First-principles data

Within DFT (r2SCAN), monoclinic K$_{2}$PbIn$_{2}$O$_{6}$ in C2/m is found to have a binding energy of a hydrogen-like donor of 96.5 meV, an orbital radius of a hydrogen-like donor of 8.7 Å and a static permittivity that screens a point charge of 8.8.

The (0001) surface of rhombohedral Sc$_{4}$HfN$_{4}$ in R$\bar{3}$m was studied in DFT (LDA), where its work function equals 4.6 eV.

Within DFT (r2SCAN), the (010) surface of orthorhombic Ti$_{5}$Sb$_{3}$ in Pnma is found to have an adsorption energy of whole H2 in r2SCAN of -0.22 eV.

BeCdSn2As4 in I-42m was studied in HSE06 with spin-orbit coupling, where its calculated band gap equals 0.6 eV.

Hf2TcOs in Fm-3m was studied in DFT (r2SCAN), where its density equals 15.69 g/cm³, its energy above competing phases equals -13 meV/atom, its cohesive energy equals 7.45 eV/atom and its states at Fermi level equals 0.71 per eV per atom.

Within DFT (r2SCAN), tetragonal NaAgO in I4/mmm is found to have an electronic permittivity behind the polarons of 4.30, a static permittivity behind the polarons of 6.1 and a mean energy of the longitudinal polar phonons of 46 meV.

tetragonal In$_{8}$As$_{7}$NS$_{32}$ in I$\bar{4}$ was studied in HSEsol, where its calculated band gap equals 2.7 eV.

Within DFT (r2SCAN), orthorhombic BaCoN in Pnma is found to have a formation energy of -0.6 eV per atom.

weberite-type Ho$_{3}$TaO$_{7}$ was studied in hybrid DFT (HSE06) (remark: 4f levels left out), where its calculated least direct gap equals 5.35 eV.

Zr6Ga2C in P21/c was studied in DFT (PBEsol), where its volume equals 19 Å³ per atom.

Within the study of doping limits (r2SCAN+rVV10, against HSE06's band edges), seligmannite PbCuAsS$_{3}$ is found to have a n-type doping limit below the conduction-band bottom of 0.80 eV and a p-type doping limit above the valence-band top of 0.03 eV.

Within DFT (r2SCAN), monoclinic potassium ditellurite (K$_{2}$Te$_{2}$O$_{5}$) in C2/c is found to have a volume of 19 Å³ per atom.

Sr23YZr4O32 in Cmmm was studied in r2SCAN0, where its formation energy equals -3.2 eV per atom.

Within DFT (r2SCAN), orthorhombic BiPd$_{3}$O$_{6}$ in Cmmm is found to have a density of 8.36 g/cm³, an energy above competing phases of 34 meV/atom, a cohesive energy of 3.85 eV/atom and a states at Fermi level of 0.24 per eV per atom.

trigonal CaAs$_{2}$O$_{6}$ in P$\bar{3}$1m (treated as non-magnetic) was studied in r2SCAN+U, where its formation energy equals -2.0 eV per atom.

A dilute Hf solute in ScTi3N4 in Cmmm was studied in DFT (r2SCAN), where its heat of solution of Hf equals -2.82 eV, its heat of solution of Hf at saturation equals 0.63 eV and its change of volume by one atom of Hf equals 4.9 Å³.